Calculated properties

At the DFT (LDA) level, a (101̄0)-oriented MnZnSe₂ surface in P3̄m1 (6.5 Å thick film) (remark: doubtful: it includes the strain energy of another functional's geometry) shows a surface energy of 0.58 J/m2. According to DFT (LDA), a (100)-oriented BSbO₄ surface in I4̄ (9.6 Å thick film) (remark: doubtful: it includes the strain energy of another functional's geometry) has a surface energy of 1.34 J/m2. At the DFT-PBEsol level, a (101̄1)-oriented Cu₂Al₃ surface in R3̄m (9.8 Å thick film) (remark: doubtful: it includes the strain energy of another functional's geometry) shows a surface energy of 1.36 J/m2. At the PET-OMat-S (machine-learned potential) level, a (100)-oriented ordered In₀.₄Al₀.₆P surface in Imm2 (4.0 Å thick film) shows a surface energy of 0.61 J/m2.